Simulation summary

According to r²SCAN, Y2ZnGeO6 [C2] has a volume of 12.3 Å³/atom.
At the AFQMC on cohesion (against r²SCAN) level, LiSbSe2 [Cm] shows a correction by AFQMC to the cohesive energy of 0.06 eV per atom.